Computed values

HSE06 predicts that lead palladium fluoride (PbPdF$_{4}$) [I4/mcm] has an electronic permittivity of 3.09, a refractive index of 1.76, a birefringence of 0.046, a reflectance below the gap of 0.075 and an electronic polarisability of 9.18 Å³ per formula unit.
r2SCAN+U gives strontium nickel platinum oxide (Sr$_{3}$NiPtO$_{6}$) [R$\bar{3}$c] a sizes of spin moments (with spin-orbit coupling, Ni) of 1.70 μB and a net spin moment (with spin-orbit coupling) of 2.00 μB per formula unit.
HSE06 predicts that 4M-YSeF has an electronic permittivity of 4.65, a refractive index of 2.16, a birefringence of 0.102, a reflectance below the gap of 0.134 and an electronic polarisability of 8.42 Å³ per formula unit.
HSE06 + spin-orbit coupling gives p-type carriers in Cu$_{2}$ZnSnTe$_{3}$Se [Cm] a highest power factor over relaxation time (300 K) of 4.8 ×10¹⁰ W/(m K² s), a highest power factor over relaxation time (600 K) of 19 ×10¹⁰ W/(m K² s) and a highest power factor over relaxation time (900 K) of 40 ×10¹⁰ W/(m K² s).
r²SCAN gives calcium iridium germanide (Ca$_{3}$Ir$_{4}$Ge$_{4}$) [I$\bar{4}$3m] a mean phonon frequency (Ca) of 147 cm-1, a mean phonon frequency (Ir) of 125 cm-1 and a mean phonon frequency (Ge) of 192 cm-1.
HSE06 + spin-orbit coupling gives electron transport in RbVO$_{2}$(IO$_{3}$)$_{2}$ [P$\bar{1}$] (remark: The electrons are so heavy that they may hop rather than move in bands, which the calculation assumes) a Seebeck coefficient at 300 K (doping 1e+18 per cm³) of -711 μV/K, a Seebeck coefficient at 300 K (doping 1e+19 per cm³) of -512 μV/K, a Seebeck coefficient at 300 K (doping 1e+20 per cm³) of -314 μV/K and a Seebeck coefficient at 300 K (doping 1e+21 per cm³) of -117 μV/K.
r²SCAN gives magnesium indium aluminum fluoride (MgInAlF$_{6}$) [P312] (at a temperature of 300 K) a lattice thermal conductivity of 1.4 W/(m K), an isotopically pure lattice thermal conductivity of 1.4 W/(m K), a lattice thermal conductivity in 100 nm grains of 1.4 W/(m K), a lattice thermal diffusivity of 0.62 mm²/s, an isochoric heat capacity of 2.23 MJ/(m³ K) and a heat capacity weighted anharmonic linewidth percent of frequency of 5.5.
HSE06 predicts that electron transport in barium neodymium bismuth oxide (Ba$_{2}$NdBiO$_{6}$) [C2/m] has a Seebeck coefficient at 300 K (doping 1e+18 per cm³) of -382 μV/K, a Seebeck coefficient at 300 K (doping 1e+19 per cm³) of -195 μV/K, a Seebeck coefficient at 300 K (doping 1e+20 per cm³) of -83 μV/K and a Seebeck coefficient at 300 K (doping 1e+21 per cm³) of -34 μV/K.